Calculated properties

Compound; Symmetry; System; Theory; Energy relative to the ordered Pm-3m structure [meV atom⁻¹]
As3Ge5; P4/mmm, tetragonal; P4/mmm order with 42% unlike pairs; PET-OMAD-S (machine-learned potential); 21.94